DFT results

Compound	Space group	Functional	Formation energy per atom [eV per atom]
MnFeAl2	I4/mmm	GGA-PBEsol	-0.24